Simulation summary

Compound; Space group; Case; Method; Formation energy [eV/atom]
LaY3Ag4O4; I4mm; -; DFT-r2SCAN; -2.21
Mo2Nb2O11; R-3m; 2D form, 1 layer; rVV10; -2.39